DFT results

formula & system & theory & remark & ⁶⁷Zn quadrupolar coupling constant C_Q [MHz] \\
\hline
low-density amorphous structure of InGaZnO4 at 5.53 grams per cubic centimetre & Zn atom (bonded to 4 O at 1.93 to 2.05 Å), defect-free quenched configuration #5 & LAK on r²SCAN geometries & such values missed their lab check; a learned potential made the glass & 19.7 \\